First-principles data

NdAlGe (I4_1md) by PBEsol, harmonic => PBEsol average force constant of germanium 139 N/m